Within PBEsol (partly with r2SCAN force constants) + T-matrix and Boltzmann transport, a Ni atom occupying a C lattice site in 4H-SiC (space group No. 186) (4H polytype, quasi-cubic (k) C site, neutral, 1e20 defects/cm³) (remark: the same calculation in r2SCAN missed its lab check; from a small supercell, whose images affect the defect strongly) is found to have an average phonon-defect relaxation rate 1/τ at 2 THz, force-constant change only of 3.2 ns⁻¹, an average phonon-defect relaxation rate 1/τ at 3 THz, force-constant change only of 30 ns⁻¹, an average phonon-defect relaxation rate 1/τ at 4 THz, force-constant change only of 220 ns⁻¹, an average phonon-defect relaxation rate 1/τ at 6 THz, force-constant change only of 240 ns⁻¹, an average phonon-defect relaxation rate 1/τ at 8 THz, force-constant change only of 170 ns⁻¹ and an average phonon-defect relaxation rate 1/τ at 12 THz, force-constant change only of 130 ns⁻¹.